PtRhZnZr in I$\bar{4}$m2 by DFT (r2SCAN) => average interband dielectric loss factor ε″ over the 800–2500 nm band 20
CaCu$_8$Pd$_3$ in P3m1 by DFT (r2SCAN) => average interband dielectric loss factor ε″ over the 800–2500 nm band 37
P$_2$Ru$_2$Y in I4/mmm by DFT (r2SCAN) => average interband dielectric loss factor ε″ over the 800–2500 nm band 22
CuHfY in I4/mmm by DFT (r2SCAN) => average interband dielectric loss factor ε″ over the 800–2500 nm band 35
AlBPt$_3$ in R$\bar{3}$c by DFT (r2SCAN) => average interband dielectric loss factor ε″ over the 800–2500 nm band 12
AuGeMg$_2$Sr in I4mm by DFT (r2SCAN) => average interband dielectric loss factor ε″ over the 800–2500 nm band 12
Al$_3$Mg$_3$NiSi$_2$ in P$\bar{6}$2m by DFT (r2SCAN) => average interband dielectric loss factor ε″ over the 800–2500 nm band 20
NiSc$_4$Zn$_3$ in P4/mmm by DFT (r2SCAN) => average interband dielectric loss factor ε″ over the 800–2500 nm band 16
ThRuH3 in Cmcm by DFT (r2SCAN) => average interband dielectric loss factor ε″ over the 800–2500 nm band 5.8
Ca$_2$Ge$_2$Si in C2/m by DFT (r2SCAN) => average interband dielectric loss factor ε″ over the 800–2500 nm band 20
Cu$_4$GaLa$_2$Si$_3$ in P$\bar{4}$m2 by DFT (r2SCAN) => average interband dielectric loss factor ε″ over the 800–2500 nm band 23
Sc4MgC2S in P-6m2 by DFT (r2SCAN) => average interband dielectric loss factor ε″ over the 800–2500 nm band 9.7
Al$_2$BaMgZn in Imm2 by DFT (r2SCAN) => average interband dielectric loss factor ε″ over the 800–2500 nm band 22
InZn$_2$Zr$_2$ in P4/mbm by DFT (r2SCAN) => average interband dielectric loss factor ε″ over the 800–2500 nm band 35
Au$_9$Bi$_2$Sr in R$\bar{3}$m by DFT (r2SCAN) => average interband dielectric loss factor ε″ over the 800–2500 nm band 41
ScPtIn in Pnma by DFT (r2SCAN) => average interband dielectric loss factor ε″ over the 800–2500 nm band 37
CHfInV in P6$_3$mc by DFT (r2SCAN) => average interband dielectric loss factor ε″ over the 800–2500 nm band 28
Cu$_3$Pd$_2$Y in P6/mmm by DFT (r2SCAN) => average interband dielectric loss factor ε″ over the 800–2500 nm band 50
Al$_3$Ga$_2$IrSc$_3$ in P$\bar{6}$2m by DFT (r2SCAN) => average interband dielectric loss factor ε″ over the 800–2500 nm band 29
CuEuSb in P6$_3$/mmc by DFT (r2SCAN) => average interband dielectric loss factor ε″ over the 800–2500 nm band 6.8
HfZr$_8$ in P6/mmm by DFT (r2SCAN) => average interband dielectric loss factor ε″ over the 800–2500 nm band 41
lanthanum platinum borocarbide in I4/mmm by DFT (r2SCAN) => average interband dielectric loss factor ε″ over the 800–2500 nm band 12
hexagonal Zr4InC2P in P-6m2, no. 187 by DFT (r2SCAN) => average interband dielectric loss factor ε″ over the 800–2500 nm band 18
Al$_3$Y$_2$Zn$_2$ in Cmcm by DFT (r2SCAN) => average interband dielectric loss factor ε″ over the 800–2500 nm band 32
AlIr$_2$Zr$_2$ in Immm by DFT (r2SCAN) => average interband dielectric loss factor ε″ over the 800–2500 nm band 35
B$_4$Ta$_2$V in Immm by DFT (r2SCAN) => average interband dielectric loss factor ε″ over the 800–2500 nm band 29
Y2Rh3In in P-3m1 by DFT (r2SCAN) => average interband dielectric loss factor ε″ over the 800–2500 nm band 44
NbWRh6 in P-6m2 by DFT (r2SCAN) => average interband dielectric loss factor ε″ over the 800–2500 nm band 34
SnTa$_2$Ti in P4/mmm by DFT (r2SCAN) => average interband dielectric loss factor ε″ over the 800–2500 nm band 40
Fe$_6$PtRh in P4/mmm by DFT (r2SCAN) => average interband dielectric loss factor ε″ over the 800–2500 nm band 40
AuCa$_2$Si$_3$ in Fmmm by DFT (r2SCAN) => average interband dielectric loss factor ε″ over the 800–2500 nm band 16
ScRh5Al4 in P4/mmm by DFT (r2SCAN) => average interband dielectric loss factor ε″ over the 800–2500 nm band 29